Within r2SCAN with half a core hole, an O atom (of a hydroxyl; neighbours Zn at 2.01 Å (which has 4 O), Zn at 2.01 Å (4 O), Ga at 2.03 Å (5 O); H at 0.997 Å; 1.0 Å from the defect) at interstitial H (charge +1; as a hydroxyl; nearest metals Zn at 2.3 Å, Zn at 2.4 Å, Ga at 2.5 Å, Zn at 2.6 Å and Ga at 2.7 Å) in amorphous InGaZnO_x (In/Ga/Zn molar ratio 1/3/6) (remark: such values missed their lab check; a learned potential made the glass) is found to have a shift of the onset of the O K-edge absorption (relative to the same atom without the defect) of 1.88 eV and a shift of the centroid of the O K-edge absorption (relative to the same atom without the defect) of 1.22 eV.